Calculated properties

Calculations on the decomposition of HCHO* to CH2* + O* over Rh(111) in the presence of coadsorbed cyclopentadienyl (Cp) at 1.9 nm⁻² (1.57 nm² cell) with harmonic transition-state theory on optB88-vdW//rev-vdW-DF2 (remark: the same calculation in rev-vdW-DF2 missed its lab check on clean surfaces' barriers) yield a log10 of the forward rate constant in s⁻¹ (200 °C) of 2.3, a log10 of the forward rate constant in s⁻¹ (300 °C) of 4.2, a log10 of the forward rate constant in s⁻¹ (400 °C) of 5.6 and a log10 of the backward rate constant in s⁻¹ (300 °C, per site at unit coverages) of 1.8.

Calculations on strontium incorporated on the gallium sublattice (Sr_Ga) in luzonite-type Ga0.75Al0.25As (an ordered alloy, in the growth that favours it most, with chemical potentials relative to the elements of -2.57 eV for Sr and -0.8 eV for Ga) with r2SCAN with HSE06 band edges (remark: not converged with the cell's size; the defect may not keep this charge in a larger cell; not checked against measurements) yield a formation energy with Fermi level at valence band top (charge +2) of 3.73 eV and a formation energy with Fermi level at valence band top (charge +1) of 3.20 eV.

Calculations on Ga-vacancy defect near the interface of a pseudomorphically strained Al0.25Ga0.75N epilayer on GaN(0001) (4.2 Å into the GaN from interface 2, the N face, (000-1), of GaN against Al0.25Ga0.75N, at a site bonded to 4 N) with HSE06 (remark: one site in one model; the defect moves or rebonds away from this site; includes a wider rearrangement of the stack; this method missed its lab check; includes rebonding) yield a mass-weighted displacement ΔQ between the charge states (+3/0) of 11.7 amu^½ Å.

Calculations on Sn on Se's site in Ge4Se3S [P-1] (an ordered alloy, on the 2i site with 3 Ge neighbours at a mean 2.57 Å) with DD-RSH-CAM yield a distance from the Sn atom to its nearest neighbour, Ge (charge -1) of 2.70 Å, a displacement of the Sn atom from the lattice site (charge -1) of 0.14 Å, a distance from the Sn atom to its nearest neighbour, Ge (charge -2) of 2.69 Å and a displacement of the Sn atom from the lattice site (charge -2) of 0.06 Å.

With r2SCAN+rVV10 on rev-vdW-DF2 geometries, we obtain for an ordered monolayer of the carboxylic acid C11H5F17O2 (R-COOH → RCOO* + H*, R = 1H,1H,2H,2H-perfluorodecyl, H* on a surface anion) on uncoated GaN(10-10) substrate (2.43 molecules per nm², 2 per cell) (remark: not checked against measurements) a reaction energy per molecule (from the uncoated surface and the gas, negative if favourable) of -4.57 eV.

With HSE06, we obtain for a zirconium–chlorine defect pair (Zr_Al–Cl_O) in corundum (aluminum oxide) (in its lowest form at each charge) (remark: the pair may not be bound; not checked against measurements) a change in formation energy at a hydrostatic volume change of -1.5% (charge +2, Fermi level at the valence band top) of 510 meV, a change in formation energy at a hydrostatic volume change of +1.5% (charge +2, Fermi level at the valence band top) of -501 meV, a change in formation energy at -2% biaxial strain in the (001) plane (charge +2, Fermi level at the valence band top) of 1349 meV, a change in formation energy at +2% biaxial strain in the (001) plane (charge +2, Fermi level at the valence band top) of -865 meV, a change in formation energy at -1% strain under uniaxial stress along [100] in the most favourable orientation (charge +2, Fermi level at the valence band top) of 208 meV and a change in formation energy at +1% strain under uniaxial stress along [100] in the most favourable orientation (charge +2, Fermi level at the valence band top) of -193 meV.

With DD-PBE0 on HSE06 geometries, we obtain for Ti on Hf's site next to interstitial O in monoclinic HfO2 [P21/c] (charge -1, spin 1/2, about C1 symmetry, nucleus: Ti with 7 O at 1.86 to 2.52 Å, part of the defect, 3.61 Å from the atom with the most spin) (remark: transition-metal guests' couplings missed their lab check; this charge is never the stable one) an isotropic ⁴⁷Ti hyperfine coupling a of -0.12 MHz and an axial ⁴⁷Ti hyperfine coupling b (A∥ = a + 2b) of -0.07 MHz.

With rev-vdW-DF2, we obtain for the reaction MoH2Cp2* → MoHCp2* + H* on Mo(110) precovered with 4.6 NH per nm² (1.75 nm² cell) a magnitude of the transition state's imaginary frequency (rigid slab) of 203 cm-1.

Calculations on the ion-pair process e⁻ + SnF4(AsH3) → [SnF4]⁻ + [AsH3]⁺ + e⁻ (gas phase) with CCSD(T)//ωB97X-D3(BJ) (remark: not checked against measurements) yield a thermochemical threshold energy at 0 K of 7.75 eV.

With r2SCAN+rVV10, we obtain for the short-circuited Mo(110)/Pca2_1-Hf0.5Zr0.5O2(001)/Mo(110) heterostructure (8 cation planes thick, ordered alloy, bcc Mo strained to fit the film, abrupt single-domain model, polarization counted from cubic fluorite, with 1/2 O removed for each outermost cation at its top interface, polarized toward the top interface) (remark: not checked against measurements) an out-of-plane electric field in the film (negative if it opposes the polarization) of -2.8 MV/cm.

With TASK on r2SCAN geometries, we obtain for Cl-doped ZnSe (F-43m, 3.4×10²⁰ cm⁻³, 1.56% of Se sites substituted) (periodic array of neutral dopants, at the undoped r2SCAN lattice, no spin-orbit coupling) (remark: not checked against measurements) a shift of the valence band edge on doping (aligned at the host's cores) of -0.031 eV, a spectral weight kept by the valence band edge of 96 %, a share of the valence band edge on Cl of 0.1 %, a shift of the conduction band edge on doping (aligned at the host's cores) of -0.071 eV, a spectral weight kept by the conduction band edge of 99 % and a share of the conduction band edge on Cl of 0.8 %.

Calculations on the CH2C* → CHC* + H* step on a θ-CuAl2(101) slab with mixed Al/Cu termination with optB88-vdW//rev-vdW-DF2 (remark: not checked against measurements; the surface itself rearranges) yield a reaction energy (each species adsorbed separately) of 0.40 eV.